Calculated properties

Au8 Ba3 Pt7 in P-62m / r2SCAN / crystal density: 14.93 g/cm³ / decomposition energy (negative if stable): 6 meV per atom / cohesion energy: 4.60 eV per atom / density of states at the Fermi level: 0.38 per eV per atom
BaMg2Bi2 in P3m1 / r²SCAN+rVV10 / crystal density: 5.49 g/cm³ / cohesion energy: 2.69 eV per atom; vs expt.: BaMg2Bi2 (Al2CaSi2 type, P-3m1): density = 5.95 g/cm³ (X-ray density)
Os1 Pt7 Ru8 Sc15 V1 in Cm / r2SCAN / crystal density: 9.68 g/cm³ / decomposition energy (negative if stable): 49 meV per atom / cohesion energy: 6.03 eV per atom / density of states at the Fermi level: 0.25 per eV per atom
Cs1 Pd3 in R-3 / r2SCAN / crystal density: 6.67 g/cm³ / decomposition energy (negative if stable): 275 meV per atom / cohesion energy: 3.01 eV per atom / density of states at the Fermi level: 0.52 per eV per atom
O5 V2 in P4/n / r2SCAN / crystal density: 3.41 g/cm³ / decomposition energy (negative if stable): -67 meV per atom / cohesion energy: 5.84 eV per atom; vs expt.: O5 V2 (Pmmn): cohesive energy = 5.6292 eV per atom (0 K); O5 V2 (rhombic, Pmmn): density = 3.357 g/cm³ (291 K)
Ba35 Gd1 Ge15 O4 Si1 in Pm / r2SCAN / crystal density: 5.08 g/cm³ / decomposition energy (negative if stable): 52 meV per atom / cohesion energy: 3.58 eV per atom / density of states at the Fermi level: 0.00 per eV per atom
Cu1 Te1 in P3m1 / r²SCAN+rVV10 / crystal density: 6.81 g/cm³ / decomposition energy (negative if stable): 51 meV per atom / cohesion energy: 3.34 eV per atom / density of states at the Fermi level: 0.68 per eV per atom; vs expt.: Cu1 Te1 (Pmmn): density = 7.1 g/cm³, cohesive energy = 578 kJ/mol (heats of formation)
LiSrSc2Zn6 in R3m / r²SCAN+rVV10 / crystal density: 5.01 g/cm³ / cohesion energy: 2.51 eV per atom / density of states at the Fermi level: 0.51 per eV per atom
Hf3Nb2Si3 in P63/mcm / r2SCAN / crystal density: 9.59 g/cm³ / decomposition energy (negative if stable): 12 meV per atom / cohesion energy: 6.56 eV per atom / density of states at the Fermi level: 0.54 per eV per atom
Ba1 O5 Y2 Zn1 in Pnma / r²SCAN+rVV10 / crystal density: 6.19 g/cm³ / decomposition energy (negative if stable): -2 meV per atom / cohesion energy: 6.19 eV per atom
B4 O12 Th3 in I-43d / r2SCAN / crystal density: 6.98 g/cm³ / decomposition energy (negative if stable): 279 meV per atom / cohesion energy: 7.10 eV per atom
Mn3Fe9Sn8 in R-3m / r2SCAN / crystal density: 7.91 g/cm³ / decomposition energy (negative if stable): 63 meV per atom / cohesion energy: 3.84 eV per atom / density of states at the Fermi level: 0.50 per eV per atom
Ca1 Hg1 Mo2 O8 in P-1 / r²SCAN+rVV10 / crystal density: 6.07 g/cm³ / decomposition energy (negative if stable): 13 meV per atom / cohesion energy: 5.32 eV per atom
CsPd15S2 in P-3 / r2SCAN / crystal density: 8.99 g/cm³ / decomposition energy (negative if stable): 66 meV per atom / cohesion energy: 3.94 eV per atom / density of states at the Fermi level: 1.03 per eV per atom
Hg1 Te3 Zn2 in Imm2 / r²SCAN+rVV10 / crystal density: 6.57 g/cm³ / decomposition energy (negative if stable): 5 meV per atom / cohesion energy: 2.34 eV per atom
NaCl-type LaN, no spin / r2SCAN / crystal density: 6.80 g/cm³ / cohesion energy: 5.88 eV per atom; vs expt.: LaN (Fm-3m): density = 6.9 g/cm³ (X-ray density), cohesive energy = 6.244 eV per atom (heats of formation)
SrCe6O12 in R-3 / r2SCAN / crystal density: 6.34 g/cm³ / decomposition energy (negative if stable): 35 meV per atom / cohesion energy: 6.78 eV per atom / density of states at the Fermi level: 1.16 per eV per atom
Sc2TeSe2 in Immm / r²SCAN+rVV10 / crystal density: 4.70 g/cm³ / decomposition energy (negative if stable): 33 meV per atom / cohesion energy: 5.03 eV per atom
O1 S6 Te23 Zn30 in P1 / HSEsol / crystal density: 5.59 g/cm³
LiReO3 in P2/c / r2SCAN / crystal density: 8.03 g/cm³ / decomposition energy (negative if stable): 28 meV per atom / cohesion energy: 5.42 eV per atom
Na3Li12MgV15SiO48 in P1, no spin / r2SCAN / crystal density: 3.02 g/cm³ / cohesion energy: 5.47 eV per atom
B4 F1 Mg2 Sc3 in P3m1, no spin / r2SCAN / crystal density: 3.00 g/cm³ / cohesion energy: 5.18 eV per atom / density of states at the Fermi level: 0.406 per eV per atom
MgTa2O6 in Pbcn / r2SCAN / crystal density: 7.70 g/cm³ / decomposition energy (negative if stable): 50 meV per atom / cohesion energy: 6.94 eV per atom
Br2 Sr3 Te2 in R-3m / r²SCAN+rVV10 / crystal density: 4.49 g/cm³ / decomposition energy (negative if stable): 22 meV per atom / cohesion energy: 4.15 eV per atom